Computed values

| Formula | Space group | System | Theory | Nearest-neighbour distance d_NN of Ta (neighbour: O), charge +2 [Å] | off-center distance of the Ta dopant, charge state +2 [Å] | Nearest-neighbour distance d_NN of Ta (neighbour: O), charge +1 [Å] | off-center distance of the Ta dopant, charge state +1 [Å] | Nearest-neighbour distance d_NN of Ta (neighbour: O), charge 0 [Å] | off-center distance of the Ta dopant, charge state 0 [Å] |
|---|---|---|---|---|---|---|---|---|---|
| cubic Sc2O3 | Ia-3 | Ta on Sc's site, on the 24d site with 6 O neighbours at a mean 2.12 Å | DFT-HSE06 | 1.97 | 0.02 | 1.99 | 0.03 | 1.99 | 0.31 |